Simulation summary

crystal & space group & case & functional & remark & result \\
\hline
Cu3Au-type Ni₃Pt & - & pressurized to 6 GPa & PET-OMat-S (machine-learned potential) & without LO-TO splitting & top optical phonon 271 cm⁻¹ \\
ordered In₀.₈Ga₀.₂Sb₀.₂As₀.₈ & I4mm & - & r2SCAN & doubtful: it includes the strain energy of another functional's geometry & energy of formation -0.07 eV per atom \\